DFT results

VN (Fm-3m), tensile loading in the [111] direction, uniaxial stress state; r2SCAN (remark: in r2SCAN the structure is unstable, or nearly so, even before it's strained); small-strain Young's modulus 389 GPa